First-principles data

inverse spinel Co₂TiO₄ in Imma, tantalum substitutional on titanium, 1 in 4; PBEsol (remark: not the ground state); density of electronic states g(E) within roughly 0.4 eV on either side of the Fermi level 0.651 states/eV per atom; spin polarization near the Fermi level -68.47 %; total spin magnetic moment of the cell 22.95 Bohr magnetons; largest single-site spin moment (m_max) 2.455 Bohr magnetons
ordered Ge₀.₅Si₂.₅C (112̄0) surface in P3m1, 6.7 Å film; WC; ionisation energy 4.53 eV
Zr3TaN2 in Cmcm, neutral N vacancy (next to 1 Ta and 5 Zr), 24-atom cell; HISS; density of electronic states g(E) within roughly 0.4 eV on either side of the Fermi level 0.368 states/eV per atom
Ti₂TaSiGe₅ in C2; HSE06; density of electronic states g(E) within roughly 0.4 eV on either side of the Fermi level 0.260 states/eV per atom; formation energy referenced to the C222 phases of Ti₂TaGe₆ and Ti₂TaSi₆ 7.542 meV atom⁻¹